DFT results

Formula	Space group	Case	Functional	Remark	Result
triclinic ordered GeSe₀.₇₅S₀.₂₅	P-1	Be-on-Ge substitution, an ordered alloy, on the 2i site with 1 S + 2 Se neighbours at a mean 2.53 Å, with the pure elements as reservoirs	r2SCAN+rVV10 with HSE06 band edges	a lower state may be missing; not checked against measurements	formation energy (E_F = E_g/2) -0.67 eV; stable charge state q at midgap E_F 0.00 e
HfZrO4	P21	Li on Zr's site, an ordered alloy, with the pure elements as reservoirs	hybrid DFT (HSE06)	a hybrid suits this metal reservoir poorly; not checked against measurements	formation energy (E_F = E_g/2) 6.65 eV; stable charge state q at midgap E_F -3 e; formation energy at the VBM for charge state +2 8.28 eV; formation energy at the VBM for charge state +1 9.17 eV; formation energy at the VBM for charge state -1 11.85 eV; formation energy at the VBM for charge state -3 15.25 eV